compound; space group; theory; remark; maximum zone-center phonon frequency (no LO-TO splitting) [cm⁻¹]
Ca₂YAg; P4mm; DFT (PBEsol); without LO-TO splitting; 160